| Formula | Theory | log10 of the forward rate constant in s⁻¹ at 200 °C, per site at unit coverages | log10 of the forward rate constant in s⁻¹ at 300 °C, per site at unit coverages | log10 of the forward rate constant in s⁻¹ at 400 °C, per site at unit coverages | log10 of the reverse rate constant in s⁻¹ at 300 °C, per site at unit coverages |
|---|---|---|---|---|---|
| CH$_3$C(O)CHC(CH$_2$)O + O → CH$_2$C(O)CHC(CH$_2$)O + OH reaction with all species adsorbed on Mo(321) | harmonic transition-state theory on RPBE//rev-vdW-DF2 | -1.9 | 0.6 | 2.5 | 4.5 |